According to HSE06 hybrid DFT, the (La(Zr)–Sc(Zr)) defect complex in baddeleyite (ZrO2) (charge -1, spin 1/2, about C1 symmetry, nucleus: Zr with 7 O at 2.06 to 2.23 Å, 3.11 Å from the atom with the most spin) (remark: this charge is never the stable one) has a quadrupole coupling eQVzz/h of ⁹¹Zr of -19.6 MHz, a field-gradient asymmetry η of 0.62, a net spin on the atom (in its Voronoi cell) of -0.006 electrons, a net s spin on the atom (in its PAW sphere) of -0.001 electrons and a net d spin on the atom (in its PAW sphere) of -0.004 electrons.